Simulation summary

HISS gives a Si dangling bond (backed by two N and one O) with added S near the interface of Si4O5N2 on Si(001) (4.1 Å into the amorphous Si4O5N2 from interface 1) (remark: one site in one model; the site was built around H, so may be tight; a lower structure may be missing; the passivant also bonds to other atoms; not checked against measurements) an energy released on binding a free S atom, with the defect in charge state -1 both before and after of 3.28 eV, a S binding energy with respect to the isolated atom, Fermi energy at the centre of the Si band gap (positive if binding is favourable) of 2.30 eV and an energy required to remove S as a free atom with EF at the bottom of the Si conduction band of 3.01 eV.

r2SCAN on r2SCAN+rVV10 geometries gives a C atom (bonded to 3 H and Si; one of 3 alike) of intact adsorbed SiMe3Cl on bare (001) surface of monoclinic HfO2 (θ = 0.95 nm⁻²) (remark: the surface is metastable, as it has a lower form; at best metastable, as a reacted form is lower; a bond of the surface opens) a ground-state q_Bader(C) of -0.79 e, a Q_Bader of C (final state, incl. core-hole charge) of -1.43 e, an extra electrons in the adsorbate's Bader volumes with the core hole relative to the ground state (overestimate of charge transfer) of 0.09 and an initial-state C 1s CLS range over like atoms (max − min) of 0.31 eV.

PBE0-D3(BJ)//ωB97X-D3(BJ) gives the gas-phase formation of SiBrF3 and HBr from SiBr2F2 and HF by protonolysis a ΔH of reaction at 298 K of -55.0 kJ/mol.

optB88-vdW//rev-vdW-DF2 gives CH3O adsorbed on the (10-15) surface of ruthenium precovered with 1.2 dmpd per nm² (1.69 nm² cell, dmpd: 2,4-dimethylpentadienyl) (remark: the same calculation in rev-vdW-DF2 missed its lab check on clean surfaces; the clean surface's cell may differ in width) a ΔE_ads relative to the clean surface (positive = weaker adsorption) of 0.10 eV.

r2SCAN+rVV10 on rescaled r2SCAN geometries gives Ar migration by the interstitial mechanism in Ru2Al3 (space group I4/mmm) (remark: not checked against measurements; the small cell strains the interstitial, raising its energy; the small cell strains the saddle, raising its energy; a lower path may have been missed) a 3D migration energy barrier Em without zero-point correction of 2.00 eV and a 3D diffusion barrier with r2SCAN zero-point correction of 1.99 eV.

r2SCAN+rVV10//rev-vdW-DF2 predicts that SiH3N(CH3)2* dissociation to SiH2N(CH3)2* + H* on the Co/Si termination of CoSi(100), Cp-precovered at 1.9 nm⁻² (A = 1.56 nm²) (remark: the same calculation in rev-vdW-DF2 missed its lab check on clean surfaces' barriers; it may split as it lands; the slab's lower magnetic state isn't used) has an intrinsic activation energy of the surface step, from the adsorbed reactant of 0.05 eV.

DD-r2SCAN gives a lanthanum vacancy in rhombohedral lanthanum aluminium oxide (space group R-3c) (spin-polarized, total moment 5 μB at charge state +2 and 4 μB at charge state +1) (remark: from an extrapolated curve; such values missed their lab check) an E(q = +2, Req of q = +1) − E(q = +2, Req of q = +2) of 1.06 eV and a Huang-Rhys parameter for charge state +2, from the relaxed geometry of charge state +1 of 32.

ωB97M-V//ωB97X-D3(BJ) gives the gas-phase formation of TaH4F and AlH2F from TaH3F2 and AlH3 via ligand exchange (remark: not checked against measurements) a ΔH of reaction at 298 K of 42.6 kJ/mol, a reaction Gibbs energy ΔrG at 100 °C and 1 bar of 32.1 kJ/mol, a reaction Gibbs energy ΔrG at 200 °C and 1 bar of 29.3 kJ/mol, a reaction Gibbs energy ΔrG at 300 °C and 1 bar of 26.4 kJ/mol and a reaction Gibbs energy ΔrG at 400 °C and 1 bar of 23.5 kJ/mol.

RPBE predicts that a substitutional vanadium atom complexed with the vacancy in bcc elemental tantalum (at the energy minimum of the migration path) (remark: a rival form or path lies close; the same calculation in PBEsol missed its lab check) has a relaxation volume of -12.9 Å^3.

RPBE//rev-vdW-DF2 gives Al(N(CH3)2)(acac) adsorbed on Al/Ru-terminated RuAl(110) (acac: acetylacetonate) (remark: the same calculation in rev-vdW-DF2 missed its lab check) a ΔE_form, energy zero set by solid Al and CH4, H2O, NH3 and H2 gases of 5.84 eV.

rev-vdW-DF2//r2SCAN+rVV10 predicts that the reaction SiMe3* → SiMe2* + Me* (further dissociation; following SiMe3(NMe2) → SiMe3* + NMe2*; the grafted Si is bonded to one Rh of the surface) on clean (111) surface of Rh (surface supercell of 0.99 nm²) (remark: not checked against measurements; its electronic state is in doubt; r2SCAN+rVV10's magnetism here may be an artefact) has an energy change of the reaction of -0.11 eV and an E_rxn to the product, at the best site located of -0.21 eV.

harmonic transition-state theory on r2SCAN+rVV10//rev-vdW-DF2 predicts that the reaction Si(CH3)3(N(C(CH3)(NCH(CH3)2))(CH(CH3)2))* → Si(CH3)2(N(C(CH3)(NCH(CH3)2))(CH(CH3)2))* + CH3* on Co(0001) (remark: the same calculation in rev-vdW-DF2 missed its lab check on barriers; its magnetic state may differ from rev-vdW-DF2's) has a base-10 logarithm of the forward reaction rate constant in s⁻¹ at 200 °C of -2.4, a base-10 logarithm of the forward reaction rate constant in s⁻¹ at 300 °C of -0.4, a base-10 logarithm of the forward reaction rate constant in s⁻¹ at 400 °C of 1.0, a lg(k_rev/s⁻¹) at 300 °C, site-normalised, unit coverages of -8.2 and a reactive sticking coefficient at 300 °C (log10) of -8.5.

HSE06 predicts that a carbon vacancy complexed with a silicon vacancy in 4H-carborundum (space group P63mc) (lowest formation energy configuration for each q) (remark: the spin is unsure; its two charges lie on unlike sites or axes; not checked against measurements) has a defect level E(+1/0) − Ev, hydrostatic strain with ΔV/V₀ = -1.5% of 1.067 eV, a defect level E(+1/0) − Ev, hydrostatic strain with ΔV/V₀ = +1.5% of 1.149 eV, a defect level E(+1/0) − Ev, (001) biaxial strain of -2% of 1.216 eV, a defect level E(+1/0) − Ev, (001) biaxial strain of +2% of 0.947 eV, a thermodynamic transition level (+1/0) relative to the valence band maximum, uniaxial stress along [100] giving -1% strain, energetically preferred orientation of 1.023 eV and a thermodynamic transition level (+1/0) relative to the valence band maximum, uniaxial stress along [100] giving +1% strain, energetically preferred orientation of 1.049 eV.

PBEsol + Kubo-Greenwood predicts that amorphous-phase Ru24Ta36N40 (quenched from the liquid, stationary atoms) (remark: the same calculation in r2SCAN missed its lab check on glasses; the true value may be far higher, owing to localization; not fully relaxed; a learned potential made the glass) has a residual resistivity ρ0 of 332 μΩ cm.

HSE06 ΔSCF gives an O atom (bonded to 3 Al at 1.73 to 1.89 Å; 1.8 Å from the defect's centre; 3.1 Å into the amorphous Al2O3 from the interface) at an O vacancy (charge +2; 1.9 Å into the amorphous Al2O3 from the interface) in a stack of amorphous HfO2/amorphous Al2O3 heterostructure (remark: atoms' shifts narrowly missed their lab check; one small model of the interface; includes a wider rearrangement of the stack) a ΔBE(O 1s) vs. the interior mean of defect-free amorphous Al2O3 of 0.68 eV.

LAK on r2SCAN geometries predicts that InSb (F-43m) with S on 1.56% of the Sb sites (2.3×10²⁰ cm⁻³) (periodic array of neutral dopants, at the undoped r2SCAN+rVV10 lattice, no spin-orbit coupling) (remark: not checked against measurements) has a number of conduction electrons per impurity atom of 1.

r²SCAN gives zinc at the Σ5 (210)[001] symmetric tilt grain boundary in fcc iridium (Ir substitutional site, 1.2 Å off the boundary plane, 1 solute/0.83 nm²) (remark: this method missed its lab check) a segregation energy relative to a substitutional site in bulk Ir (negative = favorable segregation) of -0.37 eV.

r2SCAN+rVV10 gives the reaction Si-H + HBr → Si-Br + H2 of one molecule with one Si-H bond in hydrogenated amorphous silicon carbonitride (SiCN:H) with 21% H (modelled as Si46N32C26H28) (at one 1.49 Å bond picked for a low transition state, with the attacked Si bonded to H at 1.49, N at 1.77, C at 2.01 and C at 2.08 Å, and the leaving H to 1 Si) (remark: this method missed its lab check on reaction energies; the glass is a bond-switching model; this glass's gap and easiest reactions may be those of defects; the molecule splits at another bond first) a reaction energy (relative to the gas-phase molecule and pristine glass, by-product in the gas phase, negative if exothermic) of -0.77 eV.

DD-PBE0 on HSE06 geometries gives a cadmium substitutional on zirconium in m-zirconium(IV) oxide (charge -1, spin 1/2, about C1 symmetry, nucleus: O with 2 Zr at 1.99 to 2.06 Å and 1 Cd at 2.16 Å, 2.77 Å from the atom with the most spin) (remark: this charge is never the stable one) an isotropic ¹⁷O hyperfine constant A_iso of -10.5 MHz, an anisotropic ¹⁷O hyperfine coupling constant b (A∥ = a + 2b) of -6.56 MHz, a CQ(¹⁷O) of -1.48 MHz and a net unpaired spin inside the atomic Voronoi polyhedron of 0.037 electrons.

HSE06 on r2SCAN geometries gives a Ga atom (with a share of the trapped electrons; neighbours O at 1.87, 1.88 and 1.90 Å; nearest metal Ga at 2.46 Å; 1.63 Å from the defect) at an O vacancy (charge 0; the missing O was bonded to 3 Ga; nearest metals Ga at 1.5 Å, Ga at 1.6 Å, Ga at 2.1 Å, Ga at 3.6 Å and Ga at 3.7 Å) in non-crystalline Ga-Zn oxide of metal composition Ga:Zn = 5:1 (remark: such values missed their lab check; a learned potential made the glass) a C_Q (e²qQ/h) of ⁷¹Ga of 23.3 MHz and an asymmetry ηQ of the quadrupole coupling tensor of 0.78.

DD-r2SCAN predicts that a phosphorus vacancy in cubic gallium monophosphide (spin-polarized, total moment 0 μB at charge state +3 and 1 μB at charge state +2) (remark: one charge is never the lowest (negative U); other motions may carry the capture; such barriers missed their lab check, and real ones can be far lower) has a Marcus barrier for electron capture in charge state +3 of 1.83 eV.

r2SCAN+rVV10 predicts that a single Cu adatom on two layers of pseudomorphic Cu on W(110) (remark: this method missed its lab check on metal adatoms; the adatom is partly embedded, or the surface buckles under it; the added element's arrangement is assumed) has a ΔE_ads from the free atom (negative = exothermic) of -3.909 eV.

DD-r2SCAN gives a hafnium substitutional on aluminum complexed with a zinc substitutional on aluminum in wurtzite aluminium nitride (space group P63mc) (lowest formation energy configuration for each q) (remark: not checked against measurements) an algebraically smallest eigenvalue of Pij, the elastic dipole tensor, in the +1 charge state with EF at the valence-band edge (positive if the crystal expands) of 15.4 eV, an intermediate principal value of the elastic dipole tensor (positive = expansive) for charge state +1, Fermi level at the VBM of 16.9 eV and a P_max(q = +1, EF = E_VBM), largest eigenvalue of the elastic dipole tensor (positive = expansion) of 17.1 eV.

PBEsol ΔSCF on HSE06 geometries gives an N atom (bonded to 2 Al at 1.84 to 1.96 Å and 2 Ga at 1.90 to 1.91 Å; 4.6 Å from the defect's centre; 1.3 Å into the Al0.25Ga0.75N from the interface at the N face (000-1) of Al0.25Ga0.75N) at an N vacancy (charge +2; spin moment 1 μB; 5.8 Å into the Al0.25Ga0.75N from the interface at the N face (000-1) of Al0.25Ga0.75N) in a stack of Al0.25Ga0.75N with Si3N4 films on its polar faces (remark: atoms' shifts narrowly missed their lab check; one small model of the interface) a N 1s initial-state shift with respect to the average binding energy in the interior of the Al0.25Ga0.75N without the defect of 0.11 eV and a total N 1s BE shift minus its initial-state part (ref. mean line inside defect-free Al0.25Ga0.75N) of 0.22 eV.

harmonic transition-state theory on r2SCAN+rVV10//rev-vdW-DF2 gives SiBrI3* → SiBrI2* + I* on the Si-terminated Mo5Si3(110) surface (remark: the same calculation in rev-vdW-DF2 missed its lab check on barriers; the barrier may be too low, as DFT didn't follow the whole path) a base-10 logarithm of the forward reaction rate constant in s⁻¹ at 200 °C of 8.5, a base-10 logarithm of the forward reaction rate constant in s⁻¹ at 300 °C of 9.3, a base-10 logarithm of the forward reaction rate constant in s⁻¹ at 400 °C of 9.8, a lg(k_rev/s⁻¹) at 300 °C, site-normalised, unit coverages of 4.8 and a reactive sticking coefficient at 300 °C (log10) of 0.0.

transition-state theory with Eckart tunneling on ωB97M-V//ωB97X-D3(BJ) predicts that the insertion reaction CuI + SiCl2 → Cu(SiCl2I) in the gas phase (remark: this method missed its lab check on rates; in ωB97M-V at 300 °C it's limited by collisions, so only an upper bound; overstated, as the saddle lies below the reactants; may be far slower at low pressure) has a log10 of the per-collision reaction probability at 100 °C in the high-pressure limit of 0.0, a log10 of the per-collision reaction probability at 200 °C in the high-pressure limit of 0.0, a log10 of the per-collision reaction probability at 300 °C in the high-pressure limit of 0.0 and a log10 of the per-collision reaction probability at 400 °C in the high-pressure limit of 0.0.

HSE06 gives a fluorine substitutional on oxygen complexed with a tantalum substitutional on hafnium in hafnium zirconate (HfZrO4) (space group Pc) (spin-1/2 center of approximate C1 symmetry in the -1 charge state, on the O site bonded to 2 Hf and 2 Zr (mean bond length 2.19 Å), polar o-phase, Hf and Zr ordered on alternate (001) planes) (remark: this charge is never the stable one) a spin population summed over all F atoms of 0.01 electrons, a spin population summed over all Hf atoms of 0.05 electrons, a spin population summed over all O atoms of 0.26 electrons, a spin population summed over all Ta atoms of 0.58 electrons and a spin population summed over all Zr atoms of 0.10 electrons.

r²SCAN predicts that an O atom (bonded to 1 Ga and 3 Zn at 1.83 to 2.41 Å) in amorphous In-Ga-Zn oxide (In:Ga:Zn = 1:3:6) (defect-free, quenched sample 6) (remark: such values missed their lab check; a learned potential made the glass) has a C_Q(¹⁷O) of 2.87 MHz and an asymmetry ηQ of the quadrupole coupling tensor of 0.74.

rev-vdW-DF2 predicts that an ordered monolayer of the phosphonic acid C2H7O3P (R-PO(OH)2 → RPO3H* + ½ H2, R = ethyl) on bare Ag(111) (4.63 molecules per nm², 1 per cell) (remark: this kind of calculation missed its lab check; such changes were mostly too negative) has a work function change upon coating of -0.87 eV.

r²SCAN gives an O atom (bonded to 3 In and 1 Zn; 3.31 Å from the defect) at an O vacancy holding one H (charge -1; as H on metal; the missing O was bonded to 1 In and 2 Zn; nearest metals Zn at 1.2 Å, In at 1.8 Å, Zn at 2.0 Å, Zn at 3.2 Å and Zn at 3.3 Å) in amorphous In-Ga-Zn-O (In:Ga:Zn = 2:1:3) (remark: such values missed their lab check; a learned potential made the glass; it may ionize in a larger cell; metals trap two of the electrons, and in HSE06 such forms are almost never as stable as charge +1) a C_Q(¹⁷O) of -3.63 MHz and an asymmetry ηQ of the quadrupole coupling tensor of 0.28.

r²SCAN predicts that an O atom (bonded to 1 In and 2 Ga; 2.60 Å from the defect) at an O vacancy with one H 3.7 Å away (charge -1; as H on metal; the missing O was bonded to 1 In, 1 Ga and 1 Zn; the metals nearest to the vacant site are In at 2.2 Å, In at 2.6 Å, Ga at 3.3 Å, Zn at 3.6 Å and Ga at 3.8 Å) in amorphous In-Ga-Zn oxide (In:Ga:Zn = 2:1:1) (remark: such values missed their lab check; a learned potential made the glass; it may ionize in a larger cell; metals trap two of the electrons, and in HSE06 such forms are almost never as stable as charge +1; includes a lasting rearrangement of the glass) has a C_Q(¹⁷O) of 4.67 MHz and an asymmetry ηQ of the quadrupole coupling tensor of 0.20.

transition-state theory with Eckart tunneling on r2SCAN-D4//ωB97X-D3(BJ) (ωB97X-V for some structures) gives the gas-phase ligand exchange RuHF4 + BH3 → RuH2F3 + BH2F (remark: not checked against measurements; in ωB97M-V at 300 °C it's limited by collisions, so only an upper bound; a lower saddle may exist; needs a change of spin, so may be far slower; overstated, as the saddle lies below the reactants; a path in another spin may be far faster) a log₁₀ k∞(100 °C) on the quartet PES (k∞ in cm³ molecule⁻¹ s⁻¹) of -9.4, a log₁₀ k∞(200 °C) on the quartet PES (k∞ in cm³ molecule⁻¹ s⁻¹) of -9.8, a log₁₀ k∞(300 °C) on the quartet PES (k∞ in cm³ molecule⁻¹ s⁻¹) of -10.1 and a log₁₀ k∞(400 °C) on the quartet PES (k∞ in cm³ molecule⁻¹ s⁻¹) of -10.4.